First-principles data

* Cu$_{3}$OF$_{5}$ (No. 2): r2SCAN meta-GGA volume 10.8 Å³ per atom
* thallium copper neptunium sulfide (Tl$_{2}$Cu$_{2}$NpS$_{4}$) (No. 12), 237Np Mössbauer spectroscopy: r2SCAN meta-GGA Np Mössbauer isomer shift with respect to NpAl$_{2}$ 1 mm/s
* FeGa2SnO6 (P1): HSE06 hybrid DFT theoretical direct gap E$_{g}$^dir 1.27 eV, theoretical E$_{g}$^SOC 1.15 eV
* α-NaFeO2-type potassium bismuth disulfide: r2SCAN + spin-orbit coupling energy separation of the spin-split valence bands 0.00 meV, VB spin-splitting coefficient α 0.00 eV Å, CB spin splitting 0.00 meV, conduction-band spin-splitting coefficient α 0.00 eV Å
* Cs$_{2}$BeGeSe$_{4}$ (No. 70): r2SCAN+rVV10 density-of-states mass of conduction electrons 4.0 m₀, N$_{C}$ (300 K) 2e+20 per cm³, energy separation to the next conduction band 0.00 eV, hole mass 1.7 m₀, valence band DOS mass 3.2 m₀, effective density of states in the valence band at room temperature 1.4e+20 per cm³
* rubidium cobalt tin chloride (RbCo$_{2}$SnCl$_{8}$) (No. 148): r2SCAN+U+rVV10 μ_Co 2.52 μB, μ_Sn -0.23 μB
* Y-Ni-Ga compound Y$_{2}$Ni$_{2}$Ga (No. 15): r2SCAN meta-GGA L* value 79, a* (CIELAB colour) 2, b* 1, CIELAB chroma 3
* palladium chromium telluride (PdCr$_{3}$Te$_{8}$) (No. 166): r2SCAN+rVV10 μ_Pd 0.03 μB, μ_Cr 2.95 μB
* anti-Ruddlesden-Popper Sr$_{4}$P$_{2}$O: r2SCAN+rVV10 ∂E$_{g}$/∂p -24.6 meV/GPa, theoretical dE_g/d ln V 1.38 eV, theoretical change in the smallest direct energy gap per unit volumetric strain 1.40 eV, bulk modulus under hydrostatic loading 56.2 GPa
* cesium rubidium plutonium oxide (Cs$_{3}$Rb$_{2}$PuO$_{6}$) (No. 12): r2SCAN+U Pu 5f orbital occupancy per atom 4.7, barycentre of the filled part of the Pu 5f band referenced to the valence band edge E$_{v}$ -1.44 eV, O 2p orbital occupancy per atom 4.8, barycentre of the filled part of the O 2p band referenced to the valence band edge E$_{v}$ -1.38 eV
* C7H14ClNO2 (P21/m): r2SCAN+rVV10 shifted to the HSE06 gap n(0) 1.62, optical permittivity ε$_{opt}$ 2.62, refractive index at 589 nm 1.63, birefringence Δn at long wavelengths 0.050, Δn at 589 nm 0.053, Abbe value 64
* Hf-Rh-Ir-Al compound HfRhIrAl (No. 216): r2SCAN meta-GGA theoretical band-gap energy 0.00 eV
* tantalum zinc silicide (Ta$_{4}$ZnSi) (No. 97): r2SCAN meta-GGA ε$_{2}$ at 3 eV excluding the intraband (Drude) term 19, ε$_{2}$ at 5 eV excluding the intraband (Drude) term 9.3
* La-Mg-Cu compound LaMg$_{3}$Cu$_{8}$ (No. 160): r2SCAN meta-GGA electric field gradient (EFG) V$_{zz}$ at lanthanum nuclei -2.52 ×10²¹ V/m², La quadrupolar asymmetry parameter η$_{Q}$ 0.00, magnitude of the La quadrupole coupling constant 12.6 MHz, highest NQR transition frequency for La 2.69 MHz
* La-Pt compound La$_{5}$Pt$_{3}$ (No. 193): r2SCAN meta-GGA average La Bader charge 1.18 e, average Pt Bader charge -1.97 e
* Ba3RhBi (Pm-3m): r2SCAN+rVV10 450 nm reflectance 41 %, 550 nm reflectance 42 %, 633 nm reflectance 42 %, 650 nm reflectance 43 %